{"formula": "WGe2", "sg": "I4/mmm, tetragonal", "case": "Mg replacing W (MgW), 1 in every 9 substituted", "xc": "DFT-HSE06", "mean density of states in a window of roughly ±0.4 eV centred on EF [states/eV per atom]": 0.196}
{"formula": "Sc5Te8", "sg": "C2/m, monoclinic", "case": "Se replacing Te (SeTe) (site 2 of 3), 1 in every 16 substituted", "xc": "LAK", "mean density of states in a window of roughly ±0.4 eV centred on EF [states/eV per atom]": 0.284}
{"formula": "ScPdNiGa", "sg": "F-43m, cubic", "case": "neutral Ni-on-Pd antisite defect (NiPd), 32 atoms/cell", "xc": "r2SCAN+rVV10", "mean density of states in a window of roughly ±0.4 eV centred on EF [states/eV per atom]": 0.575}
{"formula": "Ti2Co3Ni", "sg": "R-3m, rhombohedral", "case": "Hf replacing Ti (HfTi), 1 in every 8 substituted", "xc": "WC", "remark": "doubtful: the cells may be in different spin or electronic states, so their differences needn't come from the stated change", "mean density of states in a window of roughly ±0.4 eV centred on EF [states/eV per atom]": 1.353}
{"formula": "VPt2S4Te2", "sg": "P-1, triclinic", "case": "neutral Pt vacancy (Vac_Pt), 36 atoms/cell", "xc": "HSE06+D3(BJ)", "mean density of states in a window of roughly ±0.4 eV centred on EF [states/eV per atom]": 0.179, "spin polarization near the Fermi level [%]": 7.72, "total magnetic moment per cell [μB]": 1.963, "largest on-site spin moment [μB]": 1.415}
{"formula": "orthorhombic TiNiSi", "sg": "Pnma", "case": "neutral Ni-on-Si antisite, 24-atom cell", "xc": "WC", "mean density of states in a window of roughly ±0.4 eV centred on EF [states/eV per atom]": 0.704}
{"formula": "Ti5In2N3", "sg": "R-3m", "xc": "DFT-PBEsol", "mean density of states in a window of roughly ±0.4 eV centred on EF [states/eV per atom]": 0.516}
{"formula": "MnPt2Ag", "sg": "P4/mmm, tetragonal", "xc": "DFT-HSE06", "mean density of states in a window of roughly ±0.4 eV centred on EF [states/eV per atom]": 0.323, "largest on-site spin moment [μB]": 4.350}